Within DFT-r2SCAN, the lithium magnesium silicide Li3MgSi4 (space group C2, No. 5) is found to have a shear modulus of 27 GPa and a Young's modulus of 70 GPa.

AlGaIn2SiTe4 (space group P1, No. 1) was studied in DFT-HSE06, where its theoretical least direct gap equals 1.95 eV.

NaCdBSe3 (space group Cc) was studied in r2SCAN+rVV10, where its formation energy equals -0.6 eV per atom.

The (201) facet of PdSiS3 (space group C2/m, No. 12) was studied in r2SCAN+rVV10, where its surface energy equals 0.2 J/m².

Within DFT-r2SCAN, the Sc-Tc-Au compound Sc2TcAu (space group P4/mmm, No. 123) is found to have a density of 8.92 g/cm³, an energy above competing phases of 11 meV/atom, a cohesive energy of 5.03 eV/atom and a states at Fermi level of 0.50 per eV per atom.

Within r2SCAN's bands fitted to HSE06's (with spin-orbit coupling), LiGeTe2 (space group P-1) (temperature: 600, bands: hse06, doping: 21) is found to have a band gap of the bands used, in HSE06 with spin-orbit coupling, negative for an overlap of 1.04 eV.

Ca4AuTe3 (space group Pm-3m) was studied in DFT-r2SCAN, where its formation energy equals -1.5 eV per atom.

the Sc-Ir-Al compound ScIr2Al (space group Fm-3m, No. 225) was studied in DFT-PBEsol, where its net magnetic moment equals 0.0 μB per atom.